When PtPd3CuAl3 in P4mm (-3.6% biaxial strain in the (100) plane) is calculated with r²SCAN, the lattice parameter c is 11.77 Å, the crystal density is 9.841 g/cm3, the mean NN distance is 2.602 Å, the shortest Pt nearest-neighbour distance is 2.570 Å, the longest center-to-vertex distance in the Pt coordination polyhedron is 3.239 Å and the strain perpendicular to the (100) plane is 7.039 %. When ordered Mg0.5Cd0.5C6 in P6/mmm, No. 191 (pressurized to 5 GPa) is calculated with PET-MAD-S 1.6 (machine-learned potential), the V/N is 10.7 Å³/atom. When ordered Nb0.5Ta0.5Mo in Fm-3m, No. 225 is calculated with PET-MAD-S 1.6 (machine-learned potential), the ΔH_f is -0.15 eV per atom. We ran SevenNet-l3i5 (machine-learned potential) on MnMg4S5 in P3m1 (remark: without LO-TO splitting) and found that its maximum zone-center phonon frequency (no LO-TO splitting) is 383 cm-1.